Calculated properties

PBEsol ΔSCF on r²SCAN+rVV10 geometries gives a surface Al atom (bonded to 3 O, and to F of the adsorbate; 0.6 Å below the adsorbate-free surface's top heavy atom) beside reacted HF (split into F (on Al) and H (on O)) on bare amorphous Al₂O₃ substrate (surface concentration Γ = 0.90 nm⁻²) (remark: its lab check passed, but had no case like this; one small patch, and a learned potential made the glass; its calibration, in a metal, may not carry over; other products may be lower) an Al 2p3/2 core ionization energy (relative to the vacuum level of the surface with no adsorbate, calibrated using one experimental peak) of 80.26 eV.